Calculated properties

Formula & Symmetry & System & Method & Remark & Result \\
\hline
Mg$_3$S$_4$Se$_2$Zn$_3$ & P3m1, #156 & uniaxial ε_[1$\bar{1}$00] = +2%, ε$_⊥$ = 0 & r²SCAN50 & - & theoretical min. direct gap 5.581 eV \\
HgSbAs & C2/m & - & rev-vdW-DF2 & - & density of states N(E) averaged over approximately E$_F$ ± 0.2 eV 0.342 states/eV per atom; ΔE (vs. R3m phase) 44.97 meV per atom \\
CaMgRb$_2$Sb$_2$ & P$\bar{4}$m2, #115 & uniaxial [001] strain of -1% & SCAN0 & - & V/N 36.8 Å³ per atom \\
MoS$_4$Ti & P$\bar{6}$m2, #187 & under biaxial strain of +2% in the (0001) plane, other dimensions fixed & GFN1-xTB (tight binding) & doubtful: it relaxed to a cell whose proportions differ from the given one's by over 8% & E$_{strain}$ 8.297 meV per atom; mean in-plane stress σ$_∥$ (positive = tensile) 3.424 GPa \\
BiPd$_8$Si$_2$ & C2/m, #12 & - & HSE06 & doubtful: it includes the strain energy of another functional's geometry & ΔE$_f$ -0.68 eV/atom \\
CaCo$_2$Ga$_2$ & I4/mmm, #139 & - & PBEsol & - & bulk elastic modulus 92 GPa \\
F$_4$SrZn & I4$_1$/a, #88 & (100) plane strained biaxially by +0.5% & PBEsol & - & median optical excitation energy 12.89 eV; E$_{strain}$ -0.022 meV per atom; mean in-plane stress σ$_∥$ (positive = tensile) 0.352 GPa \\
B$_4$CoNi$_7$ & Cmm2, #35 & - & PBEsol & - & lowest zone-center optical phonon frequency (negative if imaginary) 126.0 cm⁻¹ \\
Sm2Au2In & Cmmm, no. 65 & - & SOGGA11 & - & theoretical E$_{gap}$ 0.00 eV \\
BiNb$_2$O$_{10}$Ta & Cm, #8 & pressurized to 8 GPa & WC & - & theoretical E$_{gap}$ 1.24 eV \\
ilmenite lithium niobate & - & applied [1$\bar{1}$00]–[0001] shear of +1.8% & SevenNet-0 (machine-learned potential) & - & E$_{strain}$ 0.221 meV per atom; shear stress 0.330 GPa \\
InPt$_2$Zr & Pm$\bar{3}$m, #221 & - & PET-OMAD-S (machine-learned potential) & - & bulk elastic modulus 133 GPa \\
rutile nickel dioxide & - & - & MS0 & doubtful: it includes the strain energy of another functional's geometry & ΔE (vs. P$\bar{3}$m1 phase) 122.5 meV per atom \\
BaGa$_2$GeO$_6$ & R3, #146 & R3-ordered, unlike-pair fraction 67% & HSE06 & - & V/N 13.9 Å³ per atom \\
Mo$_3$NiW$_2$ & Cm, #8 & - & r²SCAN+rVV10 & - & V/N 15.0 Å³ per atom \\
BaFe$_2$O$_5$Y & P4/mmm, #123 & - & r²SCAN & not the ground state & density of states N(E) averaged over approximately E$_F$ ± 0.2 eV 0.208 states/eV per atom; spin polarization near E$_F$ -58.25 %; largest on-site spin moment 3.745 μ_B \\